We ran hybrid DFT (HSE06) on AuCuAlInTe4 (space group C2) (remark: doubtful: it includes the strain energy of another functional's geometry) and found that its excess enthalpy over a mechanical mixture of I-4 AuCuIn2Te4 and I-4 AuCuAl2Te4 is 3.445 meV atom⁻¹.